At the r2SCAN meta-GGA level, Ru at the C position in silicon carbodiimide nitride (Si₂CN₄) (space group Aea2) (remark: this charge state isn't settled) shows a shortest Ru–N bond length, q = 0 of 1.73 Å, an off-center distance of the Ru dopant, charge state 0 of 1.15 Å, a shortest Ru–N bond length, q = -2 of 1.73 Å and an off-center distance of the Ru dopant, charge state -2 of 1.16 Å.